First-principles data

Calculations on an In atom (bonded to 5 O; 3.27 Å from the defect) at an O vacancy (charge 0; the missing O was bonded to 2 In and 2 Ga; nearest metals Ga at 1.7 Å, In at 1.8 Å, In at 2.4 Å, Ga at 2.5 Å and In at 3.3 Å) in InGaZnO4 (amorphous, low density, 5.53 g/cm³) with LAK on r²SCAN geometries (remark: such values missed their lab check, which had only other elements; a learned potential made the glass; the sign means little, as η is near 1) yield a quadrupole coupling C_Q of ¹¹⁵In of 147 MHz.